First-principles data

* single Mo adatom on a pseudomorphic Ag monolayer on Mo(110): PBEsol (remark: the same calculation in r2SCAN+rVV10 missed its lab check on metal adatoms; the clean slab's structure differs between functionals; the added element's arrangement is assumed) adsorption energy relative to the free atom (negative = bound) -2.514 eV
* one Ir adatom on strained Cu(110) (εxx = εyy = +1.5%): RPBE (remark: the same calculation in r2SCAN+rVV10 missed its lab check on metal adatoms; the adatom is metastable, as it's lower once it enters or rearranges the surface) adsorption energy relative to the free atom (negative = bound) -4.781 eV
* single tungsten adatom on one pseudomorphic layer of W on Ru(0001): PBEsol (remark: the same calculation in r2SCAN+rVV10 missed its lab check on metal adatoms; the added element's arrangement is assumed) adsorption energy relative to the free atom (negative = bound) -7.682 eV
* fluorine adatom on titanium (0001): r²SCAN+rVV10 (remark: not checked against measurements) adsorption energy relative to the free atom (negative = bound) -6.577 eV
* isolated Si adatom on O-terminated TiN(111) (a full O monolayer in place of the next N layer): rev-vdW-DF2 (remark: not checked against measurements; an idealized termination) adsorption energy relative to the free atom (negative = bound) -4.098 eV
* one Co adatom on strained Ta(110) (εxx = εyy = +3%): PBEsol (remark: the same calculation in r2SCAN+rVV10 missed its lab check on metal adatoms; functionals disagree on its spin) adsorption energy relative to the free atom (negative = bound) -5.584 eV
* hydrogen adatom on tungsten (110): r²SCAN+rVV10 (remark: not checked against measurements) adsorption energy relative to the free atom (negative = bound) -3.219 eV
* single Mo adatom on one pseudomorphic layer of Ag grown on Pt(111): r²SCAN+rVV10 (remark: this method missed its lab check on metal adatoms; the slab's magnetism may be an artefact; the added element's arrangement is assumed) adsorption energy relative to the free atom (negative = bound) -2.194 eV
* single rhodium adatom on rhodium (111) with nickel on a quarter of the top-layer lattice sites: PBEsol (remark: the same calculation in r2SCAN+rVV10 missed its lab check on metal adatoms; functionals disagree on its spin; the added element's arrangement is assumed) adsorption energy relative to the free atom (negative = bound) -5.087 eV
* one Cu adatom on strained Co(0001) (εxx = εyy = +1.5%): RPBE (remark: the same calculation in r2SCAN+rVV10 missed its lab check on metal adatoms) adsorption energy relative to the free atom (negative = bound) -2.526 eV
* molybdenum adatom on magnesium (0001): RPBE (remark: the same calculation in r2SCAN+rVV10 missed its lab check on metal adatoms) adsorption energy relative to the free atom (negative = bound) -1.545 eV
* a single Al adatom on Al(111) under 3% of biaxial compression: RPBE (remark: the same calculation in r2SCAN+rVV10 missed its lab check on metal adatoms) adsorption energy relative to the free atom (negative = bound) -2.240 eV
* single iridium adatom on iridium (111) with bismuth on a quarter of the top-layer lattice sites: PBEsol (remark: the same calculation in r2SCAN+rVV10 missed its lab check on metal adatoms; the adatom is metastable, as it's lower once it enters or rearranges the surface; the added element's arrangement is assumed) adsorption energy relative to the free atom (negative = bound) -6.094 eV
* single Pt_ad on Si(111) with all top-layer Si atoms singly H-terminated: HSE06+D3(BJ)//r²SCAN+rVV10 (remark: the same calculation in r2SCAN+rVV10 missed its lab check on metal adatoms; it lies within the top layers, so is no ordinary adatom) adsorption energy relative to the free atom (negative = bound) -4.627 eV
* palladium adatom on silver (111): r²SCAN+rVV10 (remark: this method missed its lab check on metal adatoms) adsorption energy relative to the free atom (negative = bound) -3.066 eV